Computed values

1. Lu4SO7 (Cm): HSE06 average distance between each O atom and its closest neighbour 1.777 Å, average distance between each S atom and its closest neighbour 2.478 Å
2. Ca4Cu2S3O3 (C2): r2SCAN average distance between each O atom and its closest neighbour 1.902 Å, average distance between each S atom and its closest neighbour 2.196 Å